Benchmark for W3Os (Pm-3n)

Band gap: calculated: DFT-PBE 0.00 eV; DFT-r2SCAN 0.00 eV | lab: 0 eV (A15, a metal, no gap)